According to r2SCAN, Ge-site As (AsGe) (4-fold site) in ZrCuGe2 (P4/nmm, tetragonal) (1 out of 16) has a DOS within ~0.4 eV of E_F of 0.319 states/eV per atom.